DFT results

[PET-OMAD-S (machine-learned potential)] CuSiPS (R3m, rhombohedral): elastic constant C44 = 40.18 GPa, Poisson's ratio ν_H in the Hill approximation = 0.309, longitudinal sound velocity v_l (polycrystalline) = 6.442 km s⁻¹, polycrystalline shear wave velocity = 3.384 km s⁻¹, Debye temperature from elastic constants = 434.7 K
[PET-OMat-S (machine-learned potential)] Al6Pt4RhCo (I4/mmm, tetragonal): elastic constant C44 = 76.17 GPa, Poisson's ratio ν_H in the Hill approximation = 0.358, longitudinal sound velocity v_l (polycrystalline) = 4.470 km s⁻¹, polycrystalline shear wave velocity = 2.102 km s⁻¹, Debye temperature from elastic constants = 291.1 K
[PET-OMAD-S (machine-learned potential)] Al7As2Sb5 (R3m, rhombohedral): elastic constant C44 = 26.64 GPa, Poisson's ratio ν_H in the Hill approximation = 0.271, hardness (Vickers, empirical estimate) = 4.449 GPa, longitudinal sound velocity v_l (polycrystalline) = 4.771 km s⁻¹, polycrystalline shear wave velocity = 2.675 km s⁻¹, Debye temperature from elastic constants = 294.4 K
[MACE-MPA-0 (machine-learned potential)] Sc2SbAsO6 (R3m, rhombohedral): elastic constant C44 = 22.80 GPa, Poisson's ratio ν_H in the Hill approximation = 0.320, longitudinal sound velocity v_l (polycrystalline) = 5.571 km s⁻¹, polycrystalline shear wave velocity = 2.864 km s⁻¹, Debye temperature from elastic constants = 384.6 K
[MACE-MPA-0 (machine-learned potential)] AuIr2Sc4 (R-3m, rhombohedral): elastic constant C44 = 46.89 GPa, Poisson's ratio ν_H in the Hill approximation = 0.355, longitudinal sound velocity v_l (polycrystalline) = 4.122 km s⁻¹, polycrystalline shear wave velocity = 1.952 km s⁻¹, Debye temperature from elastic constants = 243.0 K
[PBEsol] ordered AlP0.6Sb0.4 (R3m, rhombohedral): elastic constant C44 = 31.04 GPa, Poisson's ratio ν_H in the Hill approximation = 0.275, hardness (Vickers, empirical estimate) = 5.546 GPa, longitudinal sound velocity v_l (polycrystalline) = 5.988 km s⁻¹, polycrystalline shear wave velocity = 3.334 km s⁻¹, Debye temperature from elastic constants = 384.9 K
[PET-MAD-S 1.6 (machine-learned potential)] AlCu3S4 (I-42m, tetragonal): elastic constant C44 = 35.00 GPa, Poisson's ratio ν_H in the Hill approximation = 0.365, longitudinal sound velocity v_l (polycrystalline) = 5.456 km s⁻¹, polycrystalline shear wave velocity = 2.514 km s⁻¹, Debye temperature from elastic constants = 322.6 K
[Stillinger-Weber (force field)] Zn5HgS4Se2 (P3m1, trigonal): elastic constant C44 = 26.51 GPa, Poisson's ratio ν_H in the Hill approximation = 0.340, longitudinal sound velocity v_l (polycrystalline) = 4.814 km s⁻¹, polycrystalline shear wave velocity = 2.373 km s⁻¹, Debye temperature from elastic constants = 284.5 K
[PET-OMAD-S (machine-learned potential)] ordered Cd0.2Zn0.8Te (R3m, rhombohedral): elastic constant C44 = 18.14 GPa, Poisson's ratio ν_H in the Hill approximation = 0.304, longitudinal sound velocity v_l (polycrystalline) = 3.582 km s⁻¹, polycrystalline shear wave velocity = 1.899 km s⁻¹, Debye temperature from elastic constants = 205.2 K
[SevenNet-l3i5 (machine-learned potential)] HfZr3CN3 (P3m1): elastic constant C44 = 103.0 GPa, Poisson's ratio ν_H in the Hill approximation = 0.287, longitudinal sound velocity v_l (polycrystalline) = 6.927 km s⁻¹, polycrystalline shear wave velocity = 3.785 km s⁻¹, Debye temperature from elastic constants = 542.5 K
[PET-MAD-S 1.6 (machine-learned potential)] In3AuSc4 (P4/mmm, tetragonal): elastic constant C44 = 49.73 GPa, Poisson's ratio ν_H in the Hill approximation = 0.282, longitudinal sound velocity v_l (polycrystalline) = 3.959 km s⁻¹, polycrystalline shear wave velocity = 2.182 km s⁻¹, Debye temperature from elastic constants = 260.4 K
[rVV10] LiGeAs (R-3m, rhombohedral): elastic constant C44 = 30.51 GPa, Poisson's ratio ν_H in the Hill approximation = 0.223
[EAM (force field)] AgCuAl2 (R3m) (remark: doubtful: it relaxed to a cell whose proportions differ from the given one's by over 8%): elastic constant C44 = 26.72 GPa, Poisson's ratio ν_H in the Hill approximation = 0.360, longitudinal sound velocity v_l (polycrystalline) = 5.136 km s⁻¹, polycrystalline shear wave velocity = 2.405 km s⁻¹, Debye temperature from elastic constants = 322.0 K
[PBEsol] LuLiC (F-43m, cubic): elastic constant C44 = 34.91 GPa, Poisson's ratio ν_H in the Hill approximation = 0.274, longitudinal sound velocity v_l (polycrystalline) = 4.736 km s⁻¹, polycrystalline shear wave velocity = 2.642 km s⁻¹, Debye temperature from elastic constants = 365.6 K
[MACE-MPA-0 (machine-learned potential)] PdYGe2 (R-3m, rhombohedral): elastic constant C44 = 51.99 GPa, Poisson's ratio ν_H in the Hill approximation = 0.368, longitudinal sound velocity v_l (polycrystalline) = 4.483 km s⁻¹, polycrystalline shear wave velocity = 2.050 km s⁻¹, Debye temperature from elastic constants = 256.0 K
[PET-MAD-S 1.6 (machine-learned potential)] PbGeSi8 (R3m, rhombohedral): elastic constant C44 = 39.56 GPa, Poisson's ratio ν_H in the Hill approximation = 0.249, longitudinal sound velocity v_l (polycrystalline) = 5.931 km s⁻¹, polycrystalline shear wave velocity = 3.429 km s⁻¹, Debye temperature from elastic constants = 403.4 K
[SevenNet-l3i5 (machine-learned potential)] AlZnTa2 (I4/mmm, tetragonal): elastic constant C44 = 65.78 GPa, Poisson's ratio ν_H in the Hill approximation = 0.402
[MACE-MPA-0 (machine-learned potential)] Ga2Al3CoSc3 (P-62m, hexagonal): elastic constant C44 = 83.29 GPa, Poisson's ratio ν_H in the Hill approximation = 0.231, longitudinal sound velocity v_l (polycrystalline) = 6.328 km s⁻¹, polycrystalline shear wave velocity = 3.742 km s⁻¹, Debye temperature from elastic constants = 478.9 K
[PBEsol] Hg6SSe2Te3 (P3m1, trigonal): elastic constant C44 = 11.38 GPa, Poisson's ratio ν_H in the Hill approximation = 0.369, longitudinal sound velocity v_l (polycrystalline) = 2.831 km s⁻¹, polycrystalline shear wave velocity = 1.288 km s⁻¹, Debye temperature from elastic constants = 137.5 K
[PBEsol] InAl4P2N3 (R3m): elastic constant C44 = 42.77 GPa, Poisson's ratio ν_H in the Hill approximation = 0.311, hardness (Vickers, empirical estimate) = 7.803 GPa, longitudinal sound velocity v_l (polycrystalline) = 7.221 km s⁻¹, polycrystalline shear wave velocity = 3.780 km s⁻¹, Debye temperature from elastic constants = 510.4 K
[PET-OMat-S (machine-learned potential)] ordered Rb0.5Na0.5GaSi (P4mm, tetragonal): elastic constant C44 = 6.16 GPa, Poisson's ratio ν_H in the Hill approximation = 0.247, longitudinal sound velocity v_l (polycrystalline) = 2.857 km s⁻¹, polycrystalline shear wave velocity = 1.657 km s⁻¹, Debye temperature from elastic constants = 184.7 K
[MACE-MPA-0+D3(BJ) (machine-learned potential)] BiLiSr (P6_3/mmc, hexagonal): elastic constant C44 = 32.44 GPa, Poisson's ratio ν_H in the Hill approximation = 0.183, longitudinal sound velocity v_l (polycrystalline) = 3.462 km s⁻¹, polycrystalline shear wave velocity = 2.157 km s⁻¹, Debye temperature from elastic constants = 233.7 K
[SevenNet-l3i5 (machine-learned potential)] Au2CdGeTe4 (I-4): elastic constant C44 = 14.36 GPa, maximum zone-centre vibrational frequency of the computational cell = 185.8 cm^-1, Poisson's ratio ν_H in the Hill approximation = 0.394, longitudinal sound velocity v_l (polycrystalline) = 2.885 km s⁻¹, polycrystalline shear wave velocity = 1.208 km s⁻¹, Debye temperature from elastic constants = 127.1 K
[PET-OMat-S (machine-learned potential)] B6AlP5As2 (R3m): elastic constant C44 = 71.70 GPa, Poisson's ratio ν_H in the Hill approximation = 0.217, hardness (Vickers, empirical estimate) = 13.29 GPa, longitudinal sound velocity v_l (polycrystalline) = 8.303 km s⁻¹, polycrystalline shear wave velocity = 4.994 km s⁻¹, Debye temperature from elastic constants = 693.5 K
[PET-OMat-S (machine-learned potential)] Na2Mg2SbBi (P4mm, tetragonal): elastic constant C44 = 11.64 GPa, Poisson's ratio ν_H in the Hill approximation = 0.283, longitudinal sound velocity v_l (polycrystalline) = 3.192 km s⁻¹, polycrystalline shear wave velocity = 1.755 km s⁻¹, Debye temperature from elastic constants = 189.7 K
[PET-MAD-S 1.6 (machine-learned potential)] Hg3ZnTe4 (I-42m): elastic constant C44 = 22.36 GPa, Poisson's ratio ν_H in the Hill approximation = 0.337, longitudinal sound velocity v_l (polycrystalline) = 2.907 km s⁻¹, polycrystalline shear wave velocity = 1.440 km s⁻¹, Debye temperature from elastic constants = 149.2 K
[PET-OMAD-S (machine-learned potential)] W2GaP (P4mm): elastic constant C44 = 168.0 GPa, Poisson's ratio ν_H in the Hill approximation = 0.246, longitudinal sound velocity v_l (polycrystalline) = 5.124 km s⁻¹, polycrystalline shear wave velocity = 2.973 km s⁻¹, Debye temperature from elastic constants = 404.2 K
[PET-OMAD-S (machine-learned potential)] Sc3In3AlN7 (R3m): elastic constant C44 = 93.67 GPa, Poisson's ratio ν_H in the Hill approximation = 0.263, longitudinal sound velocity v_l (polycrystalline) = 7.379 km s⁻¹, polycrystalline shear wave velocity = 4.187 km s⁻¹, Debye temperature from elastic constants = 616.9 K
[MACE-MPA-0 (machine-learned potential)] CaCuCN (P4/nmm): elastic constant C44 = 63.38 GPa, Poisson's ratio ν_H in the Hill approximation = 0.282, longitudinal sound velocity v_l (polycrystalline) = 6.579 km s⁻¹, polycrystalline shear wave velocity = 3.626 km s⁻¹, Debye temperature from elastic constants = 526.7 K
[PBEsol] InCuAgMg (F-43m, cubic): elastic constant C44 = 57.96 GPa, free-carrier plasma energy averaged over all directions = 7.626 eV, product of resistivity and electron mean free path, averaged over directions = 11.45 10⁻¹⁶ Ω m², Poisson's ratio ν_H in the Hill approximation = 0.360
[CAM-B3LYP] ordered Zn0.5Hg0.5S (I-42d, tetragonal): elastic constant C44 = 39.58 GPa, maximum zone-centre vibrational frequency of the computational cell = 315.0 cm^-1, Poisson's ratio ν_H in the Hill approximation = 0.320, longitudinal sound velocity v_l (polycrystalline) = 4.234 km s⁻¹, polycrystalline shear wave velocity = 2.177 km s⁻¹, Debye temperature from elastic constants = 255.7 K
[MACE-MPA-0 (machine-learned potential)] Ru4NbWTi2 (P4/mmm, tetragonal) (remark: doubtful: the cell is unstable against strain in DFT): elastic constant C44 = 62.48 GPa, Poisson's ratio ν_H in the Hill approximation = 0.406, longitudinal sound velocity v_l (polycrystalline) = 5.092 km s⁻¹, polycrystalline shear wave velocity = 2.029 km s⁻¹, Debye temperature from elastic constants = 277.2 K